Simulation summary

amorphous SiO₂ with 1.4 free OH per nm², ligand transfer O* + TaF5 → O-TaF4* + F*, which hands F to a top Si atom (originally bonded to 4 O), lateral cell area of 1.45 nm²
functional: ωB97M-V//r²SCAN+rVV10
remark: not checked against measurements; a higher saddle may lie on the way; a lower path may exist; one patch of a glass that a learned potential made; the barrier may be largely the molecule's release from another site; the site is in a strained three-membered ring; the surface is metastable, as it has a lower form
activation energy from the adsorbed state: 1.11 eV
transition-state energy relative to the separated reactants: -0.25 eV
overall barrier (largest rise from any state to a later one): 1.11 eV

β-Si₃N₄(0001) terminated with 6.0 NH₂ and 6.0 NH groups per nm², reaction N-SiH(NMe2)2* + NH2 → N-SiH(NH2)(NMe2)* + NMe2 (ligand's substitution by a radical; following N-H* + SiH(NMe2)3 → N-SiH(NMe2)2* + HNMe2; the grafted Si is bonded to one NH of the surface), 1.50 nm² slab cell
functional: rev-vdW-DF2//r²SCAN+rVV10
remark: not checked against measurements; a barrierless path may exist; an electron probably moves on adsorption; the surface has already gained unpaired spins
activation energy from the adsorbed state: 0.46 eV